Computed values

* HfO2/SiO2 on Si0.75Ge0.25(001) pseudomorphically strained to Si, Ge atom (bonded to 3 Si at 2.38 to 2.48 Å; 2.2 Å from the defect's centre; 3.2 Å into the Si0.75Ge0.25 from the Si0.75Ge0.25/SiO2 interface at the channel's upper face) at a Si vacancy (charge -1; spin moment 1 μB; 1.7 Å into the Si0.75Ge0.25 from the Si0.75Ge0.25/SiO2 interface at the channel's upper face) in a stack: r2SCAN ΔSCF on HSE06 geometries (remark: atoms' shifts narrowly missed their lab check; one small model of the interface; the alloy is an ordered stand-in; the mean of any spin-split line; atoms move off their sites) Ge 2p binding energy shift referenced to the average in the interior of defect-free Si0.75Ge0.25 -0.94 eV